We ran PBEsol on Al substituting for Ni at the coincidence interface of Si-terminated NiSi2(111) with Ti-terminated TiN(111) (one solute atom per 0.88 nm², matched at 7:12 surface cells, rotated by 10.9°, TiN strained by -2.8% and -2.8%) (remark: not checked against measurements; an idealized interface, with no sites tried inside the TiN) and found that its segregation energy from a substitutional site in bulk NiSi2 (negative if bound) (most stable site) is -1.15 eV.